We ran WC on VMnFeZn (space group No. 216) (remark: doubtful) and found that its mean density of states in a window of roughly ±0.2 eV centred on EF is 0.860 states/eV per atom, its average vF is 1.841 10⁵ m/s, its spin polarization around the Fermi energy is -84.20 % and its maximum atom-resolved spin moment is 1.677 μB. We ran rMS-RPBEl on GeSe (space group P63/mmc) (at 1 GPa) and found that its mean density of states in a window of roughly ±0.2 eV centred on EF is 0.149 states/eV per atom. When SrYZn2Ga2 (space group No. 164) is calculated with r²SCAN, the mean density of states in a window of roughly ±0.2 eV centred on EF is 0.363 states/eV per atom. We ran r²SCAN on Ta3WS6 (space group No. 146) and found that its mean density of states in a window of roughly ±0.2 eV centred on EF is 0.511 states/eV per atom. We ran LDA on ordered Zr0.5Ti1.5Si (space group No. 42) (remark: doubtful: the average over energy may be far from the value at the Fermi level itself, and can even change the other way) and found that its mean density of states in a window of roughly ±0.2 eV centred on EF is 0.607 states/eV per atom. We ran optB86b-vdW on In4SeS2 (space group No. 166) (in the unit cell of Bi4SeS2) and found that its mean density of states in a window of roughly ±0.2 eV centred on EF is 0.331 states/eV per atom. When VWMnGe (space group F-43m) is calculated with SCAN (remark: not the ground state; doubtful), the mean density of states in a window of roughly ±0.2 eV centred on EF is 0.752 states/eV per atom and the average vF is 3.397 10⁵ m/s. When Cr2NbWN4 (space group No. 156) ((0001) biaxial strain, ε∥ = +1.6%, ε⊥ = 0) is calculated with MN15-L, the mean density of states in a window of roughly ±0.2 eV centred on EF is 0.364 states/eV per atom. We ran GGA-PBEsol on CoCuAl2 (space group I4/mmm) (-1% uniaxial strain along [110]) and found that its mean density of states in a window of roughly ±0.2 eV centred on EF is 0.477 states/eV per atom, its E_strain is 0.541 meV atom⁻¹ and its uniaxial stress (tension positive) is -1.304 GPa. When Ti3WC2N2 (space group No. 166) is calculated with BLYP, the mean density of states in a window of roughly ±0.2 eV centred on EF is 0.413 states/eV per atom. When LaHgPb (space group P63mc) (on the lattice of EuHgPb) is calculated with r²SCAN, the mean density of states in a window of roughly ±0.2 eV centred on EF is 0.942 states/eV per atom. We ran HSE on Ag4Co (space group Ibam) (-0.75% uniaxial strain along [100]) and found that its mean density of states in a window of roughly ±0.2 eV centred on EF is 0.271 states/eV per atom, its spin polarization around the Fermi energy is -7.94 % and its maximum atom-resolved spin moment is 2.183 μB. We ran GGA-PBEsol on LaIrGe2 (space group Cmcm) and found that its mean density of states in a window of roughly ±0.2 eV centred on EF is 0.526 states/eV per atom, its arithmetic mean of the Voigt and Reuss shear moduli is 44.59 GPa, its polycrystalline Young's modulus (Hill) is 118.6 GPa, its Voigt-Reuss-Hill Poisson ratio ν_VRH is 0.330, its speed of sound (longitudinal, polycrystalline) is 4.258 km/s and its transverse elastic wave velocity in the polycrystal is 2.143 km/s. We ran r²SCAN-L on Sr5Ca (space group P4/mmm) and found that its mean density of states in a window of roughly ±0.2 eV centred on EF is 1.509 states/eV per atom. When IrCo4Ag3 (space group No. 156) is calculated with GGA-PBEsol, the mean density of states in a window of roughly ±0.2 eV centred on EF is 0.792 states/eV per atom, the spin polarization around the Fermi energy is -32.19 % and the maximum atom-resolved spin moment is 1.705 μB. When ScPd6Sb (space group No. 123) ((100) in-plane biaxial strain of +2.4%) is calculated with GGA-PBEsol, the mean density of states in a window of roughly ±0.2 eV centred on EF is 0.338 states/eV per atom, the E_strain is 16.22 meV atom⁻¹ and the average of the two in-plane principal stresses (tension taken as positive) is 6.762 GPa. When Ca2Pd3As (space group No. 166) (in the unit cell of Ca2Ni3As) is calculated with TM, the mean density of states in a window of roughly ±0.2 eV centred on EF is 0.414 states/eV per atom. We ran GGA-PBEsol on CaYPd2As2 (space group No. 164) and found that its mean density of states in a window of roughly ±0.2 eV centred on EF is 0.369 states/eV per atom. We ran optB88-vdW on PdGe (space group P63/mmc) and found that its mean density of states in a window of roughly ±0.2 eV centred on EF is 0.428 states/eV per atom, its average vF is 8.007 10⁵ m/s, its arithmetic mean of the Voigt and Reuss shear moduli is 24.66 GPa, its polycrystalline Young's modulus (Hill) is 68.88 GPa, its total energy with respect to the Pnma structure is 71.40 meV atom⁻¹ and its Voigt-Reuss-Hill Poisson ratio ν_VRH is 0.397. We ran GGA-PBEsol on ZrV5Cr2 (space group I4/mmm) and found that its mean density of states in a window of roughly ±0.2 eV centred on EF is 1.577 states/eV per atom, its polycrystalline Young's modulus (Hill) is 54.22 GPa, its elastic constant C11 is 282.6 GPa, its elastic constant C12 is 141.4 GPa, its elastic constant C13 is 136.6 GPa and its elastic constant C33 is 272.0 GPa. When Pt2ZnGe2 (space group No. 164) (at a pressure of 8 GPa) is calculated with r²SCAN+SOC, the mean density of states in a window of roughly ±0.2 eV centred on EF is 0.363 states/eV per atom. We ran GGA-PBEsol on tetragonal Mo2N ([110] axis strained uniaxially by +2.4%) and found that its mean density of states in a window of roughly ±0.2 eV centred on EF is 0.684 states/eV per atom, its E_strain is 8.129 meV atom⁻¹ and its uniaxial stress (tension positive) is 9.270 GPa. When Br (space group No. 139) is calculated with LDA (VWN), the mean density of states in a window of roughly ±0.2 eV centred on EF is 0.434 states/eV per atom and the average vF is 12.59 10⁵ m/s. When PbSiGe2 (space group No. 25) is calculated with GGA-PBEsol, the mean density of states in a window of roughly ±0.2 eV centred on EF is 0.125 states/eV per atom, the arithmetic mean of the Voigt and Reuss shear moduli is 30.02 GPa, the polycrystalline Young's modulus (Hill) is 76.21 GPa, the Voigt-Reuss-Hill Poisson ratio ν_VRH is 0.269, the speed of sound (longitudinal, polycrystalline) is 3.959 km/s and the transverse elastic wave velocity in the polycrystal is 2.225 km/s. When Hf5Os4Co (space group No. 123) is calculated with HSE, the mean density of states in a window of roughly ±0.2 eV centred on EF is 0.190 states/eV per atom. We ran MS0 on MgAl (space group No. 12) and found that its mean density of states in a window of roughly ±0.2 eV centred on EF is 0.386 states/eV per atom. We ran r²SCAN on PtPd4Cu3 (space group No. 47) (in the unit cell of PtAu4Cu3) and found that its mean density of states in a window of roughly ±0.2 eV centred on EF is 0.883 states/eV per atom. When Ta2Nb3Au (space group No. 65) is calculated with r²SCAN+rVV10, the mean density of states in a window of roughly ±0.2 eV centred on EF is 0.913 states/eV per atom. We ran GAM on Ir5Ag (space group No. 123) and found that its mean density of states in a window of roughly ±0.2 eV centred on EF is 1.013 states/eV per atom. We ran GGA-PBEsol on cubic perovskite SrNbO3 (space group No. 221) ((111) in-plane biaxial strain of +0.8%) and found that its mean density of states in a window of roughly ±0.2 eV centred on EF is 0.237 states/eV per atom, its E_strain is 1.215 meV atom⁻¹ and its average of the two in-plane principal stresses (tension taken as positive) is 2.037 GPa. We ran HSE on BiTe (space group No. 225) ((001) in-plane biaxial strain of -0.75%) and found that its mean density of states in a window of roughly ±0.2 eV centred on EF is 0.728 states/eV per atom and its average vF is 12.99 10⁵ m/s. We ran r²SCAN on Ba3NaMg4 (space group No. 123) and found that its mean density of states in a window of roughly ±0.2 eV centred on EF is 0.850 states/eV per atom.